- monoclinic HfO2 in P21/c, Ca on Hf's site next to interstitial Cu, charge +1: DFT (r2SCAN) (remark: such values missed their lab check) O 1s BE shift vs. defect-free bulk in the initial-state approximation (single atom 2.8 Å from the defect centre, higher-valued of 2 environments at this distance) 1.57 eV, initial-state chemical shift of the oxygen 1s binding energy for one atom 3.2 Å from the centre of the defect, referenced to the perfect lattice -0.17 eV, initial-state chemical shift of the oxygen 1s binding energy for one atom 3.3 Å from the centre of the defect, referenced to the perfect lattice -0.34 eV, initial-state chemical shift of the oxygen 1s binding energy for one atom 3.6 Å from the centre of the defect, referenced to the perfect lattice 0.36 eV, initial-state chemical shift of the oxygen 1s binding energy for one atom 4.1 Å from the centre of the defect, referenced to the perfect lattice 0.36 eV, initial-state chemical shift of the oxygen 1s binding energy for one atom 5.4 Å from the centre of the defect, referenced to the perfect lattice 0.48 eV
- HfZrO4 in Pc, Ga on Hf's site next to W on Hf's site, polar orthorhombic phase, Hf and Zr in alternate (001) planes, charge +1: DFT (r2SCAN) (remark: such values missed their lab check) initial-state chemical shift of the oxygen 1s binding energy for one atom 1.0 Å from the centre of the defect, referenced to the perfect lattice 0.37 eV, initial-state chemical shift of the oxygen 1s binding energy for one atom 1.5 Å from the centre of the defect, referenced to the perfect lattice 0.79 eV, initial-state chemical shift of the oxygen 1s binding energy for one atom 2.3 Å from the centre of the defect, referenced to the perfect lattice 0.57 eV, initial-state chemical shift of the oxygen 1s binding energy for one atom 2.5 Å from the centre of the defect, referenced to the perfect lattice -0.04 eV, initial-state chemical shift of the oxygen 1s binding energy for one atom 2.8 Å from the centre of the defect, referenced to the perfect lattice 0.17 eV, initial-state chemical shift of the oxygen 1s binding energy, referenced to the perfect host, for the atom with the 3rd highest value among 3 distinct kinds located 2.9 Å from the centre of the defect -0.09 eV
- monoclinic ZrO₂, (Y(Zr) + Ta(Zr)) complex, charge 0: DFT (r2SCAN) (remark: such values missed their lab check) initial-state chemical shift of the oxygen 1s binding energy for one atom 0.6 Å from the centre of the defect, referenced to the perfect lattice 0.12 eV, initial-state O 1s ΔBE referenced to the defect-free host (1 atom, distance to defect center 2.4 Å, algebraic minimum over 2 nonequivalent sites at that distance) -0.28 eV, O 1s BE shift vs. defect-free bulk in the initial-state approximation (single atom 2.4 Å from the defect centre, higher-valued of 2 environments at this distance) 0.27 eV, initial-state chemical shift of the oxygen 1s binding energy for one atom 2.5 Å from the centre of the defect, referenced to the perfect lattice -0.29 eV, initial-state chemical shift of the oxygen 1s binding energy for one atom 2.8 Å from the centre of the defect, referenced to the perfect lattice 0.49 eV, initial-state chemical shift of the oxygen 1s binding energy for one atom 2.9 Å from the centre of the defect, referenced to the perfect lattice 0.12 eV
- zircon-type HfSiO₄, point defect Bi(Hf), charge +1: DFT (r2SCAN) (remark: such values missed their lab check) initial-state O 1s core-level shift (CLS) in binding energy vs. pristine bulk, mean over 4 atoms 2.1 Å from the defect centre 1.04 eV, initial-state O 1s core-level shift (CLS) in binding energy vs. pristine bulk, mean over 4 atoms 2.3 Å from the defect centre 0.79 eV